Relaxed structures from a DFT study of C on Te's site in Bi3SbTe6 (R-3m)

They can include metastable forms and reference structures, such as a clean host or a free molecule. Learned potentials proposed many of the starting structures, and made any amorphous part.

A periodic cell (Bi18CSb6Te35, charge -2), relaxed in r2SCAN+rVV10 with forces of up to 0.11 eV/Å left:
60
Lattice="-4.3691 -2.5225 -10.4233 8.7383 5.045 -10.4233 0 -15.1351 0" pbc="T T T"
Sb 4.362 -7.587 -18.804
Bi 4.36 -0.028 -18.834
Te 4.388 -10.052 -17.093
Te 2.236 -6.344 -17.073
Te 2.151 1.241 -17.118
Te 4.378 -2.522 -17.04
Te 0.054 -12.722 -14.204
Te 2.31 -8.834 -14.22
Te 6.445 -8.821 -14.195
Te 4.372 -5.071 -14.184
Te 0.014 -5.048 -14.213
Te 2.117 -1.164 -14.2
Te 6.614 -1.153 -14.222
C 4.386 2.531 -13.508
Bi 2.576 -11.569 -12.645
Bi 4.377 0.448 -12.647
Bi 6.188 3.571 -12.617
Bi -2.112 -11.369 -12.468
Bi 0.075 -7.596 -12.49
Sb 4.387 -7.551 -12.493
Bi -2.226 -3.819 -12.468
Bi 2.206 -3.715 -12.467
Bi 6.569 -3.705 -12.491
Sb -0.008 -0.004 -12.497
Te -2.213 -13.872 -10.439
Te -4.349 -10.103 -10.431
Te 0.025 -10.117 -10.407
Te 4.358 -10.046 -10.374
Te -2.161 -6.329 -10.449
Te 2.184 -6.285 -10.43
Te 6.55 -6.276 -10.448
Te -0.012 -2.553 -10.436
Te 4.361 -2.49 -10.409
Te 2.132 1.231 -10.358
Te 6.588 1.225 -10.374
Te 8.707 5.025 -10.431
Bi -0.015 -12.644 -8.389
Bi -2.151 -8.864 -8.423
Bi 2.187 -8.817 -8.379
Bi 6.526 -8.824 -8.412
Sb -0.018 -5.045 -8.378
Bi 4.356 -5 -8.423
Bi -2.233 -1.29 -8.447
Bi 2.152 -1.261 -8.389
Bi 6.567 -1.266 -8.377
Sb 4.357 2.512 -8.396
Te -2.253 -11.37 -6.66
Te 2.224 -11.384 -6.672
Te -2.139 -3.786 -6.668
Te 2.135 -3.836 -6.657
Te 4.361 0.048 -6.667
Te 4.376 -7.563 -6.622
Te -0.006 -7.509 -6.648
Te -0.034 -0.024 -6.614
Te 0.007 -10.077 -3.791
Te 2.164 -6.293 -3.761
Te -0.046 -2.619 -3.772
Te 2.196 1.263 -3.758
Sb 0.024 -5.038 -2.071
Bi -0.048 -12.634 -2.048

A periodic cell (Bi18CSb6Te35), relaxed in r2SCAN+rVV10:
60
Lattice="-4.3691 -2.5225 -10.4233 8.7383 5.045 -10.4233 0 -15.1351 0" pbc="T T T"
Sb 4.39 -7.322 -19.032
Bi 4.327 -0.069 -18.944
Te 2.254 -6.296 -17.189
Te 4.367 -2.531 -17.062
Te 2.092 1.127 -17.122
Te 4.35 -11.333 -15.8
Te 6.593 -1.181 -14.26
Te 0.102 -12.662 -14.181
Te 2.302 -8.811 -14.241
Te 6.492 -8.782 -14.214
Te 4.332 -5.069 -14.17
Te -0.005 -5.015 -14.212
Te 2.141 -1.165 -14.236
C 4.383 -12.33 -13.814
Bi 4.379 0.546 -12.934
Bi 2.493 -11.419 -12.624
Bi 6.312 -11.391 -12.608
Sb 0.045 -15.07 -12.457
Bi 0.071 -7.56 -12.531
Sb 4.391 -7.508 -12.458
Bi 6.533 -3.762 -12.465
Bi -2.224 -3.739 -12.468
Bi 2.2 -3.718 -12.459
Bi -2.103 -11.369 -12.445
Te -2.174 -13.892 -10.453
Te -2.181 -6.337 -10.463
Te 2.197 -6.301 -10.492
Te 6.54 -6.289 -10.484
Te 2.183 1.236 -10.486
Te 6.517 1.254 -10.487
Te -4.348 -10.092 -10.391
Te 0.058 -10.098 -10.423
Te 8.688 -10.11 -10.414
Te 4.334 -2.45 -10.443
Te 4.502 -10.005 -10.266
Te -0.161 -2.489 -10.296
Bi -0.008 -12.64 -8.474
Bi 4.369 -4.974 -8.498
Bi -2.099 -8.777 -8.386
Sb 0.012 -5.078 -8.442
Bi 2.139 -1.263 -8.373
Bi 6.494 -1.189 -8.367
Sb 4.315 2.485 -8.416
Bi 2.195 -8.821 -8.331
Bi 6.564 -8.922 -8.195
Bi -2.269 -1.413 -8.179
Te -2.268 -11.369 -6.743
Te 2.221 -11.4 -6.685
Te -2.107 -3.952 -6.706
Te 2.139 -3.823 -6.704
Te 0.028 -7.505 -6.624
Te 4.364 -7.539 -6.613
Te -0.027 -0.015 -6.606
Te 4.332 0.062 -6.647
Te 2.225 -13.831 -3.762
Te 0.005 -10.081 -3.776
Te 2.149 -6.282 -3.796
Te -0.058 -2.541 -3.83
Sb 0.002 -4.952 -2.21
Bi -0.01 -12.605 -2.047

A periodic cell (Bi18CSb6Te35, atomic moments summing to 1.2 μB), relaxed in r2SCAN+rVV10 with forces of up to 0.10 eV/Å left:
60
Lattice="-4.3691 -2.5225 -10.4233 8.7383 5.045 -10.4233 0 -15.1351 0" pbc="T T T"
Te 4.376 -5.081 -20.799
Sb 4.369 -7.379 -19.004
Bi 4.392 -0.032 -18.9
Te 2.239 -6.315 -17.176
Te 2.206 -13.838 -17.139
Te 4.354 -2.488 -17.034
Te 4.28 -11.853 -15.563
Te 0.026 -5.023 -14.263
Te 6.576 -1.129 -14.279
Te 0.107 -12.656 -14.172
Te 2.336 -8.882 -14.218
Te 6.428 -8.84 -14.236
Te 4.35 -5.078 -14.219
Te 2.151 -1.127 -14.242
C 4.324 -12.466 -13.5
Bi 4.379 0.418 -12.678
Sb 0.032 -15.087 -12.49
Bi 2.444 -11.434 -12.453
Bi 6.305 -11.424 -12.523
Bi -2.11 -11.337 -12.488
Bi 0.099 -7.562 -12.537
Sb 4.366 -7.515 -12.491
Bi -2.188 -3.776 -12.533
Bi 2.208 -3.693 -12.49
Bi 6.532 -3.717 -12.546
Te -2.183 -13.866 -10.493
Te -2.159 -6.333 -10.495
Te 2.208 -6.288 -10.517
Te 6.548 -6.249 -10.518
Te 4.345 -2.441 -10.454
Te 8.699 5.012 -10.502
Te 0.005 -10.059 -10.398
Te -0.086 -2.497 -10.386
Te 2.178 1.257 -10.391
Te 6.545 1.265 -10.437
Te 4.452 -10.003 -10.3
Bi 4.356 -4.988 -8.486
Bi -2.274 -16.42 -8.426
Bi -0.03 -12.603 -8.422
Sb 4.34 -12.619 -8.372
Bi -2.139 -8.77 -8.381
Bi 6.623 -8.784 -8.429
Sb 0.002 -5.07 -8.434
Bi 2.146 -1.276 -8.366
Bi 6.509 -1.201 -8.35
Bi 2.185 -8.779 -8.332
Te -2.094 -3.822 -6.771
Te -0.082 -15.156 -6.661
Te 2.225 -11.368 -6.674
Te -2.287 -11.346 -6.723
Te 4.425 -7.528 -6.672
Te 2.131 -3.83 -6.692
Te 0.006 -7.482 -6.619
Te 4.333 0.083 -6.641
Te 2.235 -13.825 -3.783
Te 0.01 -10.069 -3.818
Te 2.168 -6.271 -3.818
Te -0.082 -2.564 -3.818
Sb 0.017 -4.971 -2.202
Bi -0.037 -12.612 -2.095

A periodic cell (Bi18CSb6Te35, charge +2), relaxed in r2SCAN+rVV10 with forces of up to 0.11 eV/Å left:
60
Lattice="-4.3691 -2.5225 -10.4233 8.7383 5.045 -10.4233 0 -15.1351 0" pbc="T T T"
Te 4.369 -5.029 -20.799
Sb 4.347 -7.289 -19.008
Bi 4.441 -0.032 -18.889
Te 2.238 -6.281 -17.166
Te 2.321 -13.77 -17.043
Te 4.354 -2.469 -17.029
Te 4.18 -12.049 -15.588
Te 4.402 -5.083 -14.266
Te 0.038 -5.02 -14.269
Te 6.577 -1.103 -14.271
Te 0.066 -12.651 -14.191
Te 2.349 -8.896 -14.227
Te 6.447 -8.818 -14.238
Te 2.162 -1.125 -14.229
C 4.236 -12.531 -13.517
Sb -0.024 -15.117 -12.566
Bi 6.293 -11.431 -12.57
Bi 2.296 -3.76 -12.566
Bi 6.558 -3.689 -12.568
Bi 4.382 0.371 -12.625
Bi 2.358 -11.457 -12.512
Bi -2.136 -11.309 -12.48
Bi 0.114 -7.562 -12.528
Sb 4.382 -7.515 -12.495
Bi -2.184 -3.798 -12.524
Te 8.668 4.993 -10.552
Te -2.173 -13.843 -10.487
Te -2.137 -6.326 -10.496
Te 2.229 -6.286 -10.521
Te 6.53 -6.233 -10.524
Te 0.001 -10.044 -10.384
Te -0.007 -2.527 -10.407
Te 4.334 -2.438 -10.434
Te 6.546 1.307 -10.417
Te 2.27 -13.819 -10.255
Te 4.412 -9.999 -10.297
Bi -2.052 -1.369 -8.615
Bi 6.462 -8.789 -8.55
Bi 4.353 -4.98 -8.462
Sb 4.204 -12.682 -8.394
Bi -0.076 -12.572 -8.386
Bi -2.138 -8.744 -8.365
Sb 0.05 -5.122 -8.397
Bi 6.499 -1.164 -8.353
Bi 2.137 -8.774 -8.307
Bi 2.19 -1.309 -8.314
Te -2.025 -3.846 -6.801
Te -0.103 -15.16 -6.679
Te -2.308 -11.322 -6.705
Te 4.404 -7.532 -6.67
Te 2.179 -11.357 -6.647
Te -0.002 -7.479 -6.57
Te 2.146 -3.845 -6.645
Te 4.323 0.082 -6.609
Te 2.245 -13.812 -3.763
Te 0.019 -10.058 -3.807
Te 2.17 -6.251 -3.799
Te -0.068 -2.534 -3.838
Sb 0.02 -4.931 -2.205
Bi -0.054 -12.607 -2.036

A periodic cell (Bi18CSb6Te35, charge +2, atomic moments summing to 1.2 μB), relaxed in r2SCAN+rVV10 with forces of up to 0.21 eV/Å left:
60
Lattice="-4.3691 -2.5225 -10.4233 8.7383 5.045 -10.4233 0 -15.1351 0" pbc="T T T"
Te 4.383 -5.036 -20.806
Sb 4.376 -7.294 -19.015
Bi 4.374 -0.008 -18.883
Te 2.102 -13.892 -17.158
Te 2.258 -6.283 -17.147
Te 4.367 -2.467 -17.041
Te 4.377 -12.161 -15.485
Te 4.405 -5.075 -14.27
Te 0.019 -5.016 -14.266
Te 0.065 -12.663 -14.238
Te 2.336 -8.863 -14.228
Te 6.423 -8.817 -14.205
Te 2.155 -1.123 -14.218
Te 6.569 -1.101 -14.242
C 4.328 -12.522 -13.418
Bi -2.199 -3.769 -12.553
Bi 2.284 -3.755 -12.577
Bi 6.564 -3.702 -12.555
Sb 0.006 -15.09 -12.518
Bi 2.339 -11.473 -12.536
Bi 6.322 -11.421 -12.473
Bi -2.122 -11.317 -12.517
Bi 0.077 -7.573 -12.525
Sb 4.4 -7.513 -12.51
Bi 4.356 0.331 -12.543
Te -2.185 -13.831 -10.498
Te 8.687 -10.101 -10.504
Te -2.162 -6.306 -10.477
Te 2.192 -6.26 -10.46
Te 6.531 -6.235 -10.507
Te 2.158 -13.868 -10.403
Te 0.032 -10.048 -10.429
Te -0.022 -2.512 -10.419
Te 4.347 -2.44 -10.445
Te 6.548 1.278 -10.411
Te 4.389 -10.001 -10.32
Bi -2.04 -1.335 -8.602
Bi 6.431 -8.856 -8.538
Bi -0.037 -12.583 -8.397
Bi -2.14 -8.733 -8.385
Sb 0.064 -5.103 -8.443
Bi 4.369 -4.989 -8.439
Bi 2.208 -1.268 -8.357
Sb 4.29 2.469 -8.368
Bi 2.136 -8.776 -8.305
Bi 6.514 -1.189 -8.337
Te -2.077 -3.809 -6.762
Te -0.064 -15.133 -6.672
Te 2.202 -11.368 -6.655
Te -2.271 -11.324 -6.724
Te 4.39 -7.531 -6.652
Te 2.135 -3.814 -6.677
Te -0.007 -7.456 -6.605
Te 4.34 0.088 -6.613
Te 2.221 -13.811 -3.789
Te 0.015 -10.049 -3.828
Te 2.162 -6.242 -3.816
Te -0.084 -2.531 -3.824
Sb 0.012 -4.927 -2.202
Bi -0.03 -12.588 -2.063

A periodic cell (Bi18CSb6Te35, charge +4), relaxed in r2SCAN+rVV10 with forces of up to 0.16 eV/Å left:
60
Lattice="-4.3691 -2.5225 -10.4233 8.7383 5.045 -10.4233 0 -15.1351 0" pbc="T T T"
Te 4.364 -5.127 -20.75
Sb 4.37 -7.467 -18.924
Bi 4.373 -0.148 -18.902
Te 2.272 -6.359 -17.057
Te 4.359 -10.5 -16.954
Te 4.338 -2.52 -16.964
Te 2.456 1.416 -17.004
C 4.348 2.503 -16.715
Te -0.017 -5.034 -14.302
Te 2.261 -8.843 -14.152
Te 4.368 -5.132 -14.212
Te 6.583 -1.196 -14.155
Te 0.022 -12.687 -14.11
Te 6.477 -8.84 -14.131
Te 2.131 -1.21 -14.108
Bi -2.234 -11.338 -12.551
Bi 2.17 -3.837 -12.55
Sb 4.412 -7.583 -12.485
Bi 0.012 -7.523 -12.544
Bi -2.116 -3.772 -12.485
Bi 6.596 -3.8 -12.543
Bi 2.021 -11.27 -12.282
Bi 4.358 -0.189 -12.282
Sb 0.05 0.028 -12.335
Bi 6.674 3.853 -12.257
Te 0.009 -10.093 -10.463
Te 4.369 -2.52 -10.463
Te 8.688 5.015 -10.461
Te -2.178 -13.859 -10.398
Te 4.345 -10.052 -10.358
Te -2.162 -6.36 -10.418
Te 6.52 -6.261 -10.412
Te 0.014 -2.527 -10.395
Te 6.576 1.218 -10.363
Te 2.178 1.255 -10.371
Te 2.114 -6.269 -10.327
Bi 6.432 -8.754 -8.474
Sb 0.083 -5.095 -8.496
Bi -2.001 -1.156 -8.441
Sb 4.386 2.527 -8.394
Bi 0.026 -12.589 -8.312
Bi 2.165 -8.847 -8.27
Bi 2.218 -1.253 -8.314
Bi 6.527 -1.269 -8.273
Bi -2.244 -8.795 -8.227
Bi 4.369 -5.118 -8.224
Te -2.257 -11.41 -6.65
Te 2.299 -11.409 -6.62
Te -0.004 -7.468 -6.63
Te 2.094 -3.819 -6.65
Te 0.03 0.014 -6.58
Te 4.376 0.124 -6.617
Te 4.359 -7.599 -6.541
Te -2.537 -3.594 -6.536
Te 0.004 -10.11 -3.879
Te 2.112 -6.263 -3.79
Te -0.047 -2.583 -3.711
Te 2.267 1.306 -3.712
Bi 0.046 -12.559 -2.062
Sb 0.006 -4.999 -2.069

A periodic cell (Bi18CSb6Te35, charge +4, atomic moments summing to 1.1 μB), relaxed in r2SCAN+rVV10 with forces of up to 0.11 eV/Å left:
60
Lattice="-4.3691 -2.5225 -10.4233 8.7383 5.045 -10.4233 0 -15.1351 0" pbc="T T T"
Te 4.375 -5.107 -20.746
Sb 4.359 -7.405 -18.95
Bi 4.391 -0.145 -18.901
Te 2.275 -6.33 -17.051
Te 4.372 -2.522 -16.99
Te 2.514 1.449 -16.975
Te 4.358 -10.511 -16.9
C 4.347 2.508 -16.729
Te -0.001 -5.035 -14.268
Te 2.264 -8.856 -14.158
Te 4.364 -5.112 -14.192
Te 6.57 -1.185 -14.157
Te 0.037 -12.686 -14.131
Te 6.5 -8.84 -14.138
Te 2.138 -1.196 -14.127
Sb -0.023 -15.147 -12.459
Bi -2.202 -11.35 -12.511
Sb 4.428 -7.595 -12.525
Bi 0.023 -7.549 -12.526
Bi 2.178 -3.804 -12.512
Bi 6.581 -3.778 -12.525
Bi 2.118 -11.316 -12.355
Bi -2.125 -3.809 -12.449
Bi 4.367 -0.078 -12.356
Bi 6.618 3.82 -12.27
Te 0.057 -10.122 -10.46
Te 4.369 -2.46 -10.46
Te 8.68 5.008 -10.466
Te -2.187 -13.857 -10.384
Te 4.352 -10.068 -10.364
Te -2.152 -6.375 -10.42
Te 6.514 -6.246 -10.416
Te 0.014 -2.535 -10.385
Te 6.564 1.233 -10.363
Te 2.136 -6.271 -10.322
Te 2.19 1.264 -10.287
Bi 6.442 -8.741 -8.477
Sb 0.136 -5.139 -8.528
Sb 4.212 2.431 -8.51
Bi -2.029 -1.173 -8.42
Bi -0.03 -12.58 -8.285
Bi 2.179 -8.862 -8.269
Bi -2.189 -8.812 -8.253
Bi 4.384 -5.062 -8.251
Bi 2.197 -1.307 -8.287
Bi 6.524 -1.251 -8.269
Te -2.291 -11.4 -6.622
Te 2.262 -11.416 -6.613
Te 4.375 -7.573 -6.568
Te 0.023 -7.483 -6.627
Te 2.09 -3.853 -6.625
Te 0.02 0.008 -6.562
Te 4.35 0.098 -6.615
Te -2.553 -3.584 -6.478
Te 0.009 -10.099 -3.845
Te 2.124 -6.278 -3.768
Te -0.034 -2.564 -3.713
Te 2.252 1.296 -3.714
Sb 0.006 -4.983 -2.102
Bi 0.011 -12.552 -2.025

A periodic cell (Bi18CSb6Te35, charge -1, atomic moments summing to 0.5 μB), relaxed in r2SCAN+rVV10 with forces of up to 0.13 eV/Å left:
60
Lattice="-4.3691 -2.5225 -10.4233 8.7383 5.045 -10.4233 0 -15.1351 0" pbc="T T T"
Sb 4.367 -7.579 -18.823
Bi 4.367 -0.019 -18.833
Te 4.388 -10.046 -17.103
Te 2.235 -6.348 -17.086
Te 2.156 1.245 -17.125
Te 4.372 -2.524 -17.041
Te 0.062 -12.703 -14.202
Te 2.3 -8.855 -14.21
Te 6.459 -8.847 -14.196
Te 4.373 -5.094 -14.195
Te 0.012 -5.046 -14.221
Te 2.136 -1.166 -14.201
Te 6.593 -1.152 -14.214
C 4.372 2.52 -13.273
Bi 2.451 -11.51 -12.56
Bi 4.367 0.308 -12.569
Bi -2.132 -11.356 -12.47
Bi 0.063 -7.593 -12.492
Sb 4.39 -7.559 -12.489
Bi -2.209 -3.808 -12.471
Bi 2.211 -3.739 -12.469
Bi 6.565 -3.719 -12.495
Sb 0 0.001 -12.493
Bi 6.287 3.628 -12.546
Te -2.164 -6.328 -10.456
Te 6.55 -6.28 -10.458
Te -2.207 -13.866 -10.444
Te 0.008 -10.108 -10.407
Te 4.37 -10.061 -10.386
Te 2.185 -6.292 -10.443
Te -0.003 -2.552 -10.439
Te 4.362 -2.506 -10.409
Te 2.151 1.239 -10.37
Te 6.581 1.241 -10.388
Te 8.725 5.035 -10.424
Bi -0.023 -12.636 -8.381
Bi -2.169 -8.854 -8.416
Bi 2.178 -8.827 -8.371
Bi 6.539 -8.821 -8.408
Sb -0.011 -5.047 -8.398
Bi 4.358 -5.019 -8.421
Bi -2.219 -1.283 -8.44
Bi 2.155 -1.275 -8.379
Bi 6.555 -1.27 -8.368
Sb 4.36 2.511 -8.394
Te -2.253 -11.375 -6.663
Te 2.23 -11.384 -6.672
Te -0.008 -7.512 -6.661
Te -2.135 -3.79 -6.678
Te 2.13 -3.836 -6.663
Te 4.367 0.052 -6.666
Te 4.369 -7.568 -6.624
Te -0.022 -0.015 -6.613
Te 0.006 -10.085 -3.801
Te 2.146 -6.281 -3.771
Te -0.061 -2.599 -3.772
Te 2.221 1.278 -3.761
Sb 0.022 -5.034 -2.068
Bi -0.03 -12.626 -2.05
Te 0.014 -7.582 -0.02

A periodic cell (Bi18CSb6Te35, charge +1, atomic moments summing to 0.6 μB), relaxed in r2SCAN+rVV10 with forces of up to 0.12 eV/Å left:
60
Lattice="-4.3691 -2.5225 -10.4233 8.7383 5.045 -10.4233 0 -15.1351 0" pbc="T T T"
Te 4.373 -5.04 -20.803
Sb 4.362 -7.301 -19.012
Bi 4.394 -0.026 -18.885
Te 2.233 -6.29 -17.171
Te 2.167 -13.865 -17.132
Te 4.347 -2.476 -17.028
Te 4.268 -11.965 -15.56
Te 4.393 -5.085 -14.272
Te 0.03 -5.023 -14.272
Te 6.575 -1.111 -14.259
Te 0.087 -12.66 -14.196
Te 2.343 -8.891 -14.224
Te 6.445 -8.826 -14.232
Te 2.152 -1.122 -14.231
C 4.297 -12.484 -13.484
Bi 2.286 -3.749 -12.575
Bi 6.554 -3.709 -12.556
Bi 4.371 0.402 -12.635
Sb 0.023 -15.086 -12.493
Bi 2.393 -11.468 -12.501
Bi 6.3 -11.419 -12.533
Bi -2.117 -11.325 -12.5
Bi 0.107 -7.563 -12.531
Sb 4.373 -7.514 -12.494
Bi -2.194 -3.778 -12.544
Te -2.181 -13.846 -10.488
Te -2.154 -6.323 -10.486
Te 2.216 -6.284 -10.526
Te 6.535 -6.243 -10.518
Te 8.691 5.017 -10.51
Te 0.003 -10.048 -10.39
Te -0.03 -2.534 -10.394
Te 4.335 -2.442 -10.443
Te 2.176 1.257 -10.374
Te 6.541 1.287 -10.422
Te 4.415 -9.993 -10.295
Bi -2.05 -1.359 -8.578
Bi 6.464 -8.837 -8.497
Bi 4.348 -4.984 -8.475
Bi -0.034 -12.592 -8.42
Sb 4.307 -12.644 -8.352
Bi -2.137 -8.743 -8.376
Sb 0.022 -5.109 -8.385
Bi 2.138 -8.773 -8.308
Bi 2.196 -1.272 -8.344
Bi 6.501 -1.175 -8.35
Te -2.065 -3.831 -6.766
Te -0.065 -15.146 -6.663
Te 2.206 -11.358 -6.659
Te -2.289 -11.329 -6.719
Te 4.388 -7.533 -6.657
Te 2.139 -3.829 -6.664
Te -0.009 -7.485 -6.573
Te 4.339 0.089 -6.612
Te 2.234 -13.817 -3.772
Te 0.015 -10.059 -3.815
Te 2.164 -6.256 -3.809
Te -0.079 -2.541 -3.83
Sb 0.017 -4.934 -2.197
Bi -0.045 -12.614 -2.065

A periodic cell (Bi18CSb6Te35, charge +3, atomic moments summing to 0.6 μB), relaxed in r2SCAN+rVV10 with forces of up to 0.16 eV/Å left:
60
Lattice="-4.3691 -2.5225 -10.4233 8.7383 5.045 -10.4233 0 -15.1351 0" pbc="T T T"
Te 4.379 -5.032 -20.794
Sb 4.361 -7.288 -18.999
Bi 4.422 -0.011 -18.88
Te 2.259 -6.27 -17.144
Te 2.25 -13.795 -17.043
Te 4.372 -2.458 -17.037
Te 4.288 -12.256 -15.516
Te 4.403 -5.074 -14.258
Te 0.025 -5.013 -14.26
Te 0.04 -12.655 -14.233
Te 2.339 -8.864 -14.231
Te 6.429 -8.81 -14.219
Te 2.163 -1.125 -14.203
Te 6.571 -1.094 -14.24
C 4.248 -12.568 -13.461
Sb -0.039 -15.116 -12.577
Bi 2.284 -3.769 -12.561
Bi 6.559 -3.687 -12.558
Bi 2.292 -11.447 -12.542
Bi 6.321 -11.418 -12.512
Bi -2.149 -11.307 -12.497
Bi 0.083 -7.579 -12.523
Sb 4.408 -7.516 -12.504
Bi -2.189 -3.791 -12.519
Bi 4.363 0.296 -12.521
Te -2.181 -13.836 -10.49
Te 8.654 -10.126 -10.544
Te -2.152 -6.31 -10.463
Te 2.218 -6.274 -10.464
Te 6.53 -6.229 -10.505
Te 0.034 -10.047 -10.424
Te -0.005 -2.502 -10.419
Te 4.347 -2.432 -10.433
Te 6.553 1.3 -10.406
Te 2.258 -13.805 -10.273
Te 4.401 -10.004 -10.313
Bi 6.432 -8.798 -8.563
Bi -2.046 -1.346 -8.623
Sb 0.084 -5.117 -8.46
Sb 4.213 -12.698 -8.393
Bi -0.081 -12.574 -8.362
Bi -2.146 -8.733 -8.36
Bi 4.369 -4.986 -8.422
Bi 2.138 -8.783 -8.303
Bi 2.199 -1.305 -8.316
Bi 6.512 -1.175 -8.342
Te -2.03 -3.829 -6.795
Te -0.103 -15.148 -6.679
Te -2.29 -11.318 -6.698
Te 4.398 -7.525 -6.657
Te 2.141 -3.834 -6.654
Te 2.183 -11.375 -6.648
Te 0.004 -7.453 -6.603
Te 4.327 0.082 -6.608
Te 2.227 -13.814 -3.775
Te 0.014 -10.048 -3.822
Te 2.157 -6.24 -3.798
Te -0.071 -2.527 -3.824
Sb 0.003 -4.921 -2.188
Bi -0.041 -12.578 -2.039

A periodic cell (Bi18CSb6Te35, charge -2), relaxed in r2SCAN+rVV10:
60
Lattice="-4.3691 -2.5225 -10.4233 8.7383 5.045 -10.4233 0 -15.1351 0" pbc="T T T"
Sb 4.348 -7.612 -18.834
Bi 4.334 -0.116 -18.708
Te 4.434 -10.104 -17.243
Te 2.246 -6.36 -17.098
Te 2.125 -13.907 -17.034
Te 4.354 -2.554 -17.033
Te 0.039 -12.648 -14.206
Te 2.283 -8.799 -14.179
Te 4.411 -5.154 -14.179
Te -0.015 -5.022 -14.245
Te 2.178 -1.212 -14.202
Te 6.628 -1.191 -14.175
Te 6.542 -8.89 -14.079
Te 4.534 2.618 -14.095
Bi -2.236 -11.372 -12.556
Bi 2.142 -3.821 -12.557
Bi 2.293 -11.372 -12.49
Bi 0.014 -7.516 -12.507
Bi 6.607 -3.799 -12.506
Sb 0.028 0.015 -12.531
Bi 4.404 0.104 -12.489
Sb 4.423 -7.601 -12.428
Bi -2.377 -3.565 -12.275
Bi 7.091 4.095 -11.929
Te -2.153 -13.837 -10.478
Te 0.048 -2.515 -10.479
Te 2.2 -13.864 -10.416
Te -0.013 -10.08 -10.42
Te 4.362 -10.086 -10.373
Te -2.202 -6.278 -10.407
Te 2.195 -6.3 -10.444
Te 6.566 -6.335 -10.404
Te 4.371 -2.54 -10.421
Te 6.552 1.253 -10.374
Bi -2.753 -1.593 -9.155
Bi -2.171 -8.87 -8.44
Bi 2.123 -8.852 -8.423
Sb -0.05 -5.041 -8.412
Bi 4.34 -5.011 -8.439
Bi 6.502 -1.304 -8.423
Bi -0.033 -12.728 -8.329
Bi 6.436 -8.8 -8.285
Bi 2.066 -1.233 -8.33
Sb 4.328 2.499 -8.338
Te -2.164 -3.723 -6.816
Te -2.238 -11.413 -6.672
Te 2.211 -11.377 -6.652
Te -0.015 -7.488 -6.678
Te 2.1 -3.801 -6.673
Te -0.181 -0.104 -6.731
Te 4.358 0.037 -6.652
Te 4.335 -7.561 -6.608
Te 0.015 -10.117 -3.82
Te 2.111 -6.218 -3.758
Te 2.276 1.313 -3.814
Te -0.063 -2.502 -3.656
Sb 0.001 -4.984 -2.005
Bi 0.093 -12.891 -1.85
C 0.3 0.173 -0.566
Te 0.011 -7.563 -0.021

A periodic cell (Bi18CSb6Te35), relaxed in r2SCAN+rVV10:
60
Lattice="-4.3691 -2.5225 -10.4233 8.7383 5.045 -10.4233 0 -15.1351 0" pbc="T T T"
Sb 4.408 -7.568 -18.747
Bi 4.343 -0.145 -18.666
Te 4.425 -9.985 -16.996
Te 2.266 -6.367 -17.03
Te 4.396 -2.569 -17
Te 2.088 1.171 -17.027
Te 4.282 2.441 -14.317
Te 0.014 -12.672 -14.166
Te -0.096 -4.964 -14.189
Te 2.146 -1.272 -14.168
Te 2.297 -8.783 -14.111
Te 4.387 -5.162 -14.126
Te 6.632 -1.247 -14.134
Te 6.826 -9.003 -13.943
Bi 2.235 -11.386 -12.526
Bi -2.2 -11.348 -12.502
Bi 0.006 -7.431 -12.512
Bi 2.097 -3.83 -12.504
Bi 6.616 -3.808 -12.505
Bi 4.361 0.015 -12.501
Sb 0.073 -0.015 -12.399
Sb 4.451 -7.609 -12.345
Bi 6.553 3.637 -12.238
Te -4.355 -10.112 -10.414
Te 0.031 -10.084 -10.383
Te 4.427 -10.102 -10.362
Te 6.597 -6.355 -10.362
Te 2.231 -6.318 -10.416
Te -2.201 -6.235 -10.42
Te 4.395 -2.555 -10.391
Te -0.071 -2.526 -10.44
Te 2.207 1.254 -10.427
Te -2.109 -13.882 -10.348
Te 6.585 1.176 -10.33
Bi -2.161 -8.782 -8.512
Bi 2.144 -1.333 -8.506
Bi 0.031 -12.543 -8.36
Bi 2.159 -8.816 -8.393
Sb -0.001 -5.057 -8.419
Bi 4.384 -5.032 -8.382
Bi 6.504 -8.824 -8.273
Bi 6.512 -1.355 -8.339
Sb 4.365 2.451 -8.333
Bi -2.096 -1.236 -8.224
Te -2.199 -11.353 -6.66
Te 0.019 -7.473 -6.699
Te 2.16 -3.829 -6.695
Te 4.35 0.002 -6.66
Te 2.26 -11.338 -6.646
Te 4.41 -7.592 -6.584
Te -2.104 -3.857 -6.622
Te 0.044 -0.026 -6.597
Te 0.046 -9.955 -3.875
Te -0.125 -2.716 -3.851
Te 2.307 -13.675 -3.838
Te 2.164 -6.251 -3.744
Bi 1.429 -0.806 -2.156
Sb 0.056 -5.067 -1.998
Bi 0.12 -12.535 -1.817
C -0.61 -14.779 -1.743
